r2SCAN+D3(BJ) predicts that orthorhombic Ag2SbOF5 [Imm2, orthorhombic] (remark: doubtful: it includes the strain energy of another functional's geometry) has an E_f of -1.70 eV/atom.

RPA@r2SCAN predicts that cubic PdCuGa2 [Fm-3m, cubic] has an E_f of -0.34 eV/atom.

r2SCAN meta-GGA predicts that Ga2Se3 [C2/m] (remark: doubtful: it includes the strain energy of another functional's geometry) has an E_f of -0.62 eV/atom. As measured, Ga2Se3 (phase not stated) has a formation enthalpy of -406 kJ/mol, or -0.841 eV/atom (298 K, emf cell).

HSE06 hybrid DFT predicts that rhombohedral In2Ga2SbN5 [R3m, rhombohedral] (remark: doubtful: it includes the strain energy of another functional's geometry) has an E_f of 0.18 eV/atom.

BEEF-vdW predicts that monoclinic In5Al [C2/m, monoclinic] (remark: doubtful: it includes the strain energy of another functional's geometry) has an E_f of 0.13 eV/atom.

revTPSS predicts that rhombohedral CaMgTi2O6 [R3, rhombohedral] (remark: doubtful: it includes the strain energy of another functional's geometry) has an E_f of -3.05 eV/atom.

r2SCAN meta-GGA predicts that hexagonal MoVB4 [P6/mmm, hexagonal] has an E_f of -0.52 eV/atom.

DFT (PBEsol) gives monoclinic Al2B2N2SbAs [Cm, monoclinic] an E_f of -0.39 eV/atom.

r2SCAN+D3(BJ) gives Hf2NbTe6 [P-31m] an E_f of -0.79 eV/atom.

MACE-MPA-0 (machine-learned potential) predicts that trigonal ordered Hf0.5Zr1.5PtN [P3m1, trigonal] has an E_f of -1.25 eV/atom.

MACE-MPA-0+D3(BJ) (machine-learned potential) predicts that tetragonal RbBe4As3 [P4/mmm, tetragonal] has an E_f of -0.21 eV/atom.

r2SCAN+SOC gives monoclinic CsAu2Cl2I [P21/m, monoclinic] an E_f of -0.82 eV/atom.

HSE06 hybrid DFT predicts that trigonal Cu2Al3 [P-3m1, trigonal] has an E_f of -0.17 eV/atom.

DFT (PBEsol) predicts that tetragonal TaHfWMo [P4mm, tetragonal] has an E_f of -0.02 eV/atom.

PBEsol+D3(BJ) gives cubic CsPN2 [Fd-3m, cubic] (remark: doubtful: it includes the strain energy of another functional's geometry) an E_f of -0.66 eV/atom.

DFT (PBEsol) predicts that rhombohedral NaAl2BiO6 [R3, rhombohedral] has an E_f of -2.05 eV/atom.

DFT (PBEsol) gives trigonal Mn2RuC6P6 [P-31m, trigonal] (remark: not the ground state) an E_f of 1.15 eV/atom.

DFT-LDA predicts that rhombohedral ordered Sn0.4Ge0.2Si0.4 [R-3m, rhombohedral] has an E_f of 0.14 eV/atom.

MACE-MPA-0 (machine-learned potential) predicts that orthorhombic Y3LuAg2O4 [Amm2, orthorhombic] has an E_f of -2.51 eV/atom.

vdW-DF predicts that rhombohedral InGa4NAs4 [R3m, rhombohedral] (remark: doubtful: it includes the strain energy of another functional's geometry) has an E_f of -0.19 eV/atom.

HSE06 hybrid DFT gives tetragonal SrMgAg5 [I-4m2, tetragonal] an E_f of -0.20 eV/atom.

SevenNet-0 (machine-learned potential) predicts that Cu2SiTe3 [Cmc21] has an E_f of -0.11 eV/atom.

DFT (PBEsol) predicts that rhombohedral Cu2SnSb [R-3m, rhombohedral] has an E_f of 0.16 eV/atom.

PET-OMat-S (machine-learned potential) predicts that rhombohedral In3GaAsBi3 [R3m, rhombohedral] has an E_f of 0.00 eV/atom.

DFT (PBEsol) gives triclinic Mg4Pt3AuAlGa [P1, triclinic] an E_f of -0.72 eV/atom.

MACE-MPA-0 (machine-learned potential) predicts that tetragonal CaAgSbO4 [I-4, tetragonal] (remark: doubtful: it relaxed to a cell whose proportions differ from the given one's by over 8%) has an E_f of -1.62 eV/atom.

r2SCAN meta-GGA gives rhombohedral ordered Sn0.125Ge0.875 [R3, rhombohedral] an E_f of 0.17 eV/atom.

r2SCAN-L predicts that Nb2V3Al [R-3m] (remark: doubtful: it includes the strain energy of another functional's geometry) has an E_f of -0.15 eV/atom.

HSE06 hybrid DFT predicts that KAlS2 [I-4m2] has an E_f of -1.34 eV/atom.

DFT (PBEsol) gives CaY3Pt4Cd2 [C2] an E_f of -0.93 eV/atom.

r2SCAN meta-GGA predicts that tetragonal Zr2HfGeO8 [I-4, tetragonal] has an E_f of -3.35 eV/atom.

DFT (PBEsol) predicts that monoclinic ordered Ba2CdSb1.5P0.5 [Cm, monoclinic] has an E_f of -0.86 eV/atom.